Task: estimate the r2SCAN+rVV10 result for MoF₆/hydroxylated m-HfO₂(001), bridging OH density 7.6 nm⁻² (coverage 0.95 per nm², reacted: split into MoOF5 (with O from the surface, on Hf) and F (on Hf), 1 Mo-F bond opened) (remark: not checked against measurements; other products may be lower).
Answer: reactive adsorption energy from the gas (negative if exothermic) -2.99 eV

Task: estimate the ωB97M-V//r2SCAN+rVV10 result for ZnEt2 adsorbed on β-Si3N4(0001) with 6.0 Cl and 6.0 NH per nm² (coverage 0.67 per nm², reacted: split into ZnC2H5Cl (with Cl from the surface, unbound) and C2H5 (on Si), 1 Zn-C bond opened) (remark: not checked against measurements; other products may be lower).
Answer: reactive adsorption energy from the gas (negative if exothermic) -1.25 eV

Task: estimate the rev-vdW-DF2//r2SCAN+rVV10 result for F₂ on hydroxylated β-Ga₂O₃(010) carrying 5.8 on-top and 5.8 bridging OH groups per square nanometre (coverage 0.73 per nm², reacted: split into OHF (with OH from the surface, unbound) and F (on Ga), 1 F-F bond opened) (remark: not checked against measurements; other products may be lower).
Answer: reactive adsorption energy from the gas (negative if exothermic) -2.31 eV

Task: estimate the RPBE-D3//r2SCAN+rVV10 result for HfCp(NMe2)3 adsorbed on fluorinated rutile SnO2(110), with 4.7 terminal F and 4.7 bridging F per nm² (coverage 0.78 per nm², reacted: its Hf on 2 F, rearranged, and in the adsorbate 5 Hf-C bonds opened and 1 C-N bond formed) (remark: not checked against measurements; electrons probably enter the slab's conduction band, so it's sensitive to the cell and method; depends on the slab's thickness; other products may be lower).
Answer: reactive adsorption energy from the gas (negative if exothermic) -3.55 eV

Task: estimate the r2SCAN+rVV10 result for ZrCp(NMe2)3 adsorbed on Si(100)-(2×1), with one F on each dimer atom (coverage 0.85 per nm², reacted: split into ZrC9H17N2F (with F from the surface, on F) and C2H6N (on Si), 1 Zr-N bond opened) (remark: not checked against measurements; other products may be lower).
Answer: reactive adsorption energy from the gas (negative if exothermic) -1.88 eV

Task: estimate the RPBE-D3//r2SCAN+rVV10 result for acetic acid adsorbed on hydroxylated monoclinic ZrO2(-111), with 2.3 terminal OH, 2.3 bridging OH and 2.3 H2O per nm² (coverage 0.75 per nm², reacted: split into C2H3O2 (on Zr) and H (on O), 1 O-H bond opened) (remark: not checked against measurements; other products may be lower).
Answer: reactive adsorption energy from the gas (negative if exothermic) -1.36 eV

Task: estimate the ωB97M-V//r2SCAN+rVV10 result for SiH₂Cl₂ on F/H-terminated AlN(101̄0) (one F atop every surface Al, one H atop every surface N) (coverage 1.08 per nm², reacted: split into SiH2FCl (with F from the surface, unbound) and Cl (on Al), 1 Si-Cl bond opened) (remark: not checked against measurements; other products may be lower).
Answer: reactive adsorption energy from the gas (negative if exothermic) -0.78 eV